DFT results

Au on the Pd(100) seed (−2% strain, 0.05 ML/s deposition at 318 K) was studied in PBE barriers and bonds in kinetic Monte Carlo, where its log₁₀(N_isl/cm⁻²) equals 12.47 and its fraction of the seed layer still exposed at 1 ML equals 3.01 %. Cu on the Pd(100) seed (−2% strain, 10 ML/s deposition at 485 K) was studied in PBE barriers and bonds in kinetic Monte Carlo, where its log₁₀(N_isl/cm⁻²) equals 12.59 and its fraction of the seed layer still exposed at 1 ML equals 0.469 %.